Computed values

[r²SCAN+rVV10] C2H9N4O5P in P-1: elastic modulus c44 = 4.5 GPa, elastic modulus c55 = 4.9 GPa, elastic modulus c66 = 13.8 GPa, elastic modulus c14 = 3.1 GPa, elastic modulus c15 = 2.2 GPa, elastic modulus c16 = 7.2 GPa
[DFT (r2SCAN)] Zn7Ga3 in C2/m: imaginary part of the dielectric constant due to interband transitions at 0.5 eV = 85, imaginary part of the dielectric constant due to interband transitions at 0.75 eV = 43, imaginary part of the dielectric constant due to interband transitions at 1 eV = 30, imaginary part of the dielectric constant due to interband transitions at 1.25 eV = 27, imaginary part of the dielectric constant due to interband transitions at 1.5 eV = 28, imaginary part of the dielectric constant due to interband transitions at 2 eV = 39
[DFT (r2SCAN)] LuU4O4S5 in I4/mmm: density of states at the Fermi level = 0.32 per eV per atom
[r²SCAN+rVV10] EuMg5Sb4 in P-3m1: formation enthalpy = -0.69 eV/atom
[DFT (r2SCAN)] Y4P3S in I4/mmm: bulk modulus B0 = 93 GPa
[r²SCAN+rVV10] Tl5SbSe4Cl2 in Amm2: Tl 6s orbital occupancy per atom = 1.9, occupied Tl 6s band centre relative to the VBM = -4.36 eV, Tl 6p orbital occupancy per atom = 0.9, Sb 5s orbital occupancy per atom = 1.4, occupied Sb 5s band centre relative to the VBM = -10.39 eV, Sb 5p orbital occupancy per atom = 2.6
[DFT (r2SCAN)] Zr2RhZn in P4/mmm: electric field gradient (EFG) Vzz at zinc nuclei = 1.44 ×10²¹ V/m², (Vxx − Vyy)/Vzz at the Zn site = 0.00, Zn NQCC (absolute value) = 4.24 MHz, position of the highest-frequency peak in the zinc NQR spectrum = 1.27 MHz
[r²SCAN+rVV10] PTeSe3 in P21/c: mean atomic volume = 29.3 Å^3/atom
[DFT (r2SCAN)] NbPd2Cu2 in C2/m: imaginary part of the dielectric constant due to interband transitions at 3 eV = 22, imaginary part of the dielectric constant due to interband transitions at 5 eV = 8.1
[DFT (r2SCAN)] Rb2SrNpO4 in P2/m: magnetization = 0.23 T
[DFT (r2SCAN)] YScB12 in P4/mmm: imaginary part of the dielectric constant due to interband transitions at 3 eV = 7.9, imaginary part of the dielectric constant due to interband transitions at 5 eV = 8.8
[DFT (r2SCAN)] Nb3NiC in Cmcm: reflectance at 450 nm = 48 %, reflectance at 550 nm = 52 %, reflectance at 633 nm = 59 %, reflectance at 650 nm = 60 %
[r²SCAN+rVV10] SnTe in P63/mmc: hyperbolic bandwidth = 0.00 eV, average interband contribution to Im(ε) in the 800–2500 nm range = 10
[r²SCAN+U+rVV10] RbTlV2Cl8 in R-3: local magnetic moment on V = 1.66 Bohr magnetons
[DFT (r2SCAN)] KNaEuNbO5 in P4/nmm: in-plane (ab) electron effective mass = 8.9 mₑ
[r²SCAN+SOC] Sc2Si9B36C in Cm: valence-band spin splitting = 0.00 meV, magnitude of the conduction-band spin splitting = 0.00 meV